When a (10-11)-oriented surface of AlB2-type vanadium diboride is calculated with BEEF-vdW, on RPBE's structures, the energy of adsorption Ead of hydrogen at the BEEF-vdW level is -0.31 eV.